First-principles data

wurtzite beryllia, B_{O} center, in the growth that favours it most, with chemical potentials relative to the elements of -0.16 eV for B and -5.95 eV for O by r2SCAN with HSE06 band edges (remark: not checked against measurements) -> formation energy with Fermi level at valence band top (charge +2) -1.34 eV, formation energy with Fermi level at valence band top (charge 0) 6.59 eV, formation energy with Fermi level at valence band top (charge -1) 12.14 eV, formation energy with Fermi level in mid gap 6.59 eV